At the r2SCAN+rVV10 level, V_I^{0} in AuI (gold monoiodide) in P42/ncm (μ_I at the I-rich limit) shows a formation enthalpy of 1.90 eV.